compound, case, method, remark, result
"initially bare Al(111), after adsorbing 3.6 N per nm²", "reaction N(g) → N(surface), 0.83 nm² cell", r2SCAN+rVV10, "this method missed its lab check; a rebuilt layer, which a real surface needn't reach", average reaction energy from zero to this coverage -6.50 eV
initially bare monoclinic HfO2 (-111) surface at a HBr coverage of 10.7 nm⁻², "reaction HBr(g) → HBr(surface, split or whole), 1.31 nm² cell", r2SCAN+rVV10, "not checked against measurements; a rebuilt layer, which a real surface needn't reach", average reaction energy from zero to this coverage -1.04 eV; mean energy change of the reaction on going from 6.9 nm⁻² to this coverage -0.25 eV
clean p(2×2)-reconstructed Si(100) surface with asymmetric (buckled) dimers after uptake of 3.4 Cl atoms/nm², "reaction Cl(g) → Cl(surface), 1.18 nm² cell", RPBE//r2SCAN+rVV10, r2SCAN+rVV10 missed its lab check on metals, average reaction energy from zero to this coverage -3.66 eV